Simulation summary

- Sn_Mo at the (112)[1-10] STGB in C11b MoSi2, 1.22 solute atoms per nm²: DFT-PBEsol (remark: not checked against measurements) energy of segregation from the same kind of site in bulk MoSi2 to the most stable site (negative if bound) -2.14 eV